Computed values

With r2SCAN+rVV10, we obtain for tetragonal BaIn2GeN4 (I-42m) a net moment of 0.00 μB/atom.
Calculations on rhombohedral LiSbO3 (R3c) with r2SCAN+rVV10 yield a net moment of 0.00 μB/atom.
Calculations on monoclinic Pd4P5S3 (P21) with r²SCAN yield a net moment of 0.00 μB/atom.
Calculations on tetragonal SrPbSIF (P4/nmm) with optB86b-vdW yield a net moment of 0.00 μB/atom.